Calculated properties

When tetragonal Fe4Ir in I4/m (+3% uniaxial strain parallel to [110]) is calculated with HISS, the volume is 13.1 Å³ per atom. When orthorhombic VW3 in Immm is calculated with WC, the enthalpy of formation is -0.08 eV per atom. When orthorhombic Sc3Se2S in Immm (-1% uniaxial strain parallel to [001]) is calculated with MS0, the calculated E_gap is 0.00 eV. We ran DFT (r2SCAN) on trigonal LiNi2Au9 in P-3m1 (using the LiPd2Au9 cell parameters) (remark: doubtful: the average over energy may be far from the value at the Fermi level itself, and can even change the other way) and found that its DOS within ~0.4 eV of EF is 0.648 states/eV per atom. We ran hybrid DFT (HSE06) on cubic IrPdCuGa in F-43m and found that its incompressibility is 207 GPa. When Y2Se3 in C2/m is calculated with DFT (r2SCAN), the average ε∞ is 6.276 and the mean long-wavelength refractive index is 2.505. We ran SCAN on hexagonal Ga2Sb in P6_3/mmc (+2.4% uniaxial strain parallel to [0001]) (remark: doubtful) and found that its strain energy per atom is 2.007 meV per atom. We ran r2SCAN+D3(BJ) on trigonal HfNb2Te6 in P-31m and found that its wavenumber of the lowest-lying optical phonon at the Brillouin zone centre (negative if imaginary) is 76.20 cm^-1. We ran DFT (r2SCAN) on Sc2ZrS4 in Cmmm and found that its DOS within ~0.2 eV of EF is 0.457 states/eV per atom. We ran DFT (LDA) on antifluorite potassium sulphide and found that its VRH Poisson's ratio is 0.305, its longitudinal sound velocity vl (polycrystalline) is 4.384 km/s, its polycrystalline shear wave velocity is 2.324 km/s and its θD from elastic constants is 245.8 K. We ran HSE12 on YAlCO in R-3m and found that its calculated E_gap is 1.54 eV. When tetragonal Ti3Ir2Pt in P4/mmm is calculated with DFT (PBEsol), the volume is 14.8 Å³ per atom. When Pb6CdSe7 in I4/mmm is calculated with hybrid DFT (HSE06), the lattice constant a is 4.342 angstrom, the cell length c is 42.59 angstrom, the crystallographic density Dx is 7.892 g/cm^3, the average nearest-neighbor distance ⟨dNN⟩ is 2.921 angstrom, the smallest first-neighbour distance of cadmium is 2.758 angstrom and the first-shell Cd bond distance (max.) is 3.071 angstrom. When RbKO in R-3m is calculated with AM05, the enthalpy of formation is -1.12 eV per atom. We ran HSEsol on orthorhombic ordered EuCo2As0.5P1.5 in Amm2 (remark: doubtful) and found that its DOS within ~0.2 eV of EF is 0.298 states/eV per atom. When orthorhombic ZrAg5 in Cmmm (using the ZrPd5 cell parameters) is calculated with EAM (force field), the wavenumber of the lowest-lying optical phonon at the Brillouin zone centre (negative if imaginary) is 120.6 cm^-1. We ran SevenNet-0 (machine-learned potential) on WVSi2C4 in P3m1 and found that its volume is 11.2 Å³ per atom. We ran DFT (PBEsol) on rhombohedral MgSc2HfO6 in R3 and found that its incompressibility is 171 GPa. We ran DFT (PBEsol) on cubic TiRu3 in Pm-3m (remark: without LO-TO splitting) and found that its ω_max(Γ) is 241 cm^-1. We ran DFT (LDA) on cubic Na3TeF in Pm-3m (biaxial ε∥ = -2.4%, (001) plane) and found that its volume is 18.4 Å³ per atom. When orthorhombic Sc2TiS4 in Cmmm is calculated with hybrid DFT (HSE06), the enthalpy of formation is -1.94 eV per atom. When tetragonal MoCu2Ag in P4/mmm is calculated with DFT (r2SCAN), the ρab (phonon-limited, 300 K) is 10.94 μΩ·cm, the phonon contribution to the c-axis resistivity at 300 K is 25.45 μΩ·cm, the electron-phonon mass enhancement parameter λ is 0.420 and the electron mean free path at 300 K is 9.040 nm. We ran DFT (r2SCAN) on BaSiO3 in R-3m (-1.5% uniaxial strain along [1-100]) and found that its wavenumber of the lowest-lying optical phonon at the Brillouin zone centre (negative if imaginary) is 111.8 cm^-1, its average ε∞ is 3.669 and its mean long-wavelength refractive index is 1.915. Measurements on unstrained BaSiO3 (amorphous) find a refractive index of 1.646 (at 589 nm). We ran HSE06+D3(BJ) on Sb4O2S2TeSe in Cm and found that its enthalpy of formation is -0.61 eV per atom.